DFT results

an adsorbed Ta monomer at a type-B step (triangular microfacet) on Pt(111) was studied in PBEsol (remark: the adatom is metastable, as it's lower once it enters or rearranges the surface), where its distance to the nearest Pt atom at the step's foot equals 2.48 Å, its atoms-in-molecules (Bader) charge at the step foot equals 1.49 e and its Hirshfeld local magnetic moment magnitude at the bottom of the step equals 0.00 μB.